Calculated properties

Q: What does r²SCAN+rVV10 give for BaCsBr3 in R3c, No. 161?
A: The compression modulus is 15 GPa.

Task: estimate the r²SCAN+rVV10 result for Sc3SbTe2 in R-3m, No. 166.
Answer: compression modulus 71 GPa

Q: What does r²SCAN+rVV10 give for ZnHgTeSe in R3m, No. 160?
A: The compression modulus is 53 GPa.

Task: estimate the DFT-r2SCAN result for AlZn2Ti5 in P4/mmm, No. 123.
Answer: compression modulus 114 GPa